## gas-phase reaction Pb(OiPr)2 → Pb(OiPr) + OiPr
a collision-limit estimate on r2SCAN-D4//PBE0-D3(BJ) results
remark: not checked against measurements
log10 of an upper bound on the high-pressure rate constant in s⁻¹ (200 °C): -10.0
log10 of an upper bound on the high-pressure rate constant in s⁻¹ (300 °C): -4.8
log10 of an upper bound on the high-pressure rate constant in s⁻¹ (400 °C): -1.2